{"formula": "orthorhombic In4GeS3", "sg": "Pmmn", "xc": "r2SCAN+rVV10", "volume per atom [Å³/atom]": 25.4}
{"formula": "triclinic Na2LiTiCl6", "sg": "P1", "xc": "r2SCAN+U", "site-resolved magnetic moment (Ti) [μ_B]": 0.84}
{"formula": "Mg8B5N10I", "sg": "Imma", "xc": "r2SCAN", "per-atom electron population of the occupied B(2p) states": 1.4, "occupied B 2p band centre relative to the VBM [eV]": -3.08, "per-atom electron population of the occupied N(2p) states": 4.6, "occupied N 2p band centre relative to the VBM [eV]": -2.47, "per-atom electron population of the occupied I(5p) states": 5.7, "occupied I 5p band centre relative to the VBM [eV]": -1.59}
{"formula": "monoclinic La3IrGa3", "sg": "C2/m", "xc": "r2SCAN", "La 5d partial density of states at the Fermi level per eV per La atom": 0.82, "La 4f partial density of states at the Fermi level per eV per La atom": 0.098, "Ir 5d partial density of states at the Fermi level per eV per Ir atom": 0.48, "Ga 4s partial density of states at the Fermi level per eV per Ga atom": 0.030, "Ga 4p partial density of states at the Fermi level per eV per Ga atom": 0.60}